Computed values

With DFT (PBE), we obtain for Zn4CdSSe4 in R3m (uniaxial strain ∥ [0001]: +1.5%) an energy relative to the unstrained cell of 1.391 meV/atom and a uniaxial stress, positive in tension of 1.325 GPa.

Calculations on NdMg in P4/mmm (+2% biaxial strain in (001), no Poisson relaxation) with PET-OMat-S (machine-learned potential) yield an energy relative to the unstrained cell of 5.564 meV/atom and a mean in-plane stress, positive in tension of 1.464 GPa.

Calculations on Ga5AlP6 in C222 (-2.4% biaxial strain in the (001) plane) with PET-OMAD-S (machine-learned potential) yield an energy relative to the unstrained cell of 9.236 meV/atom and a mean in-plane stress, positive in tension of -3.120 GPa.

With SevenNet-0 (machine-learned potential), we obtain for PtPdGeSi in Pmn21 (-1% uniaxial strain along [001]) an energy relative to the unstrained cell of 0.284 meV/atom and a uniaxial stress, positive in tension of -0.542 GPa.

With DFT-LDA, we obtain for 2H-WSe2 in P63/mmc (uniaxial [11-20] strain of +3%, laterally clamped) an energy relative to the unstrained cell of 11.08 meV/atom and a uniaxial stress, positive in tension of 5.830 GPa.

With DFT (PBEsol), we obtain for sphalerite (ZnS) (biaxially strained by -2% in the (111) plane) an energy relative to the unstrained cell of 8.281 meV/atom.

With MACE-MPA-0 (machine-learned potential), we obtain for Mn4ZnCdO8 in F222 (biaxially strained by +3% in the (001) plane) (remark: doubtful) an energy relative to the unstrained cell of 11.31 meV/atom and a mean in-plane stress, positive in tension of 4.845 GPa.

With MACE-MPA-0 (machine-learned potential), we obtain for NbIr2RuO8 in Cmm2 (uniaxial strain ∥ [001]: +0.8%) an energy relative to the unstrained cell of 0.408 meV/atom and a uniaxial stress, positive in tension of 1.476 GPa.

Calculations on TaHfVC3 in P3m1 (biaxially strained by +1.5% in the (0001) plane) with PET-OMAD-S (machine-learned potential) yield an energy relative to the unstrained cell of 7.360 meV/atom and a mean in-plane stress, positive in tension of 7.452 GPa.

Calculations on AlTi6SiC4 in P-6m2 (biaxially strained by +1% in the (0001) plane) with DFT (PBEsol) yield an energy relative to the unstrained cell of 2.986 meV/atom and a mean in-plane stress, positive in tension of 4.018 GPa.

With DFT (PBEsol), we obtain for In4P2AsSb in P-4m2 (biaxially strained by +0.75% in the (001) plane) an energy relative to the unstrained cell of 0.720 meV/atom and a mean in-plane stress, positive in tension of 0.552 GPa.

Calculations on ZnCd2SeTe2 in P3m1 (biaxially strained by -1.6% in the (10-10) plane) with DFT (PBEsol) yield an energy relative to the unstrained cell of 3.789 meV/atom and a mean in-plane stress, positive in tension of -1.175 GPa.